Calculated properties

[r2SCAN] Bi3TiNbO9 in P21: per-atom electron population of the occupied Nb(4d) states = 2.5, occupied Nb 4d band center relative to the valence band maximum = -3.91 eV, per-atom electron population of the occupied O(2p) states = 4.9, occupied O 2p band center relative to the valence band maximum = -2.52 eV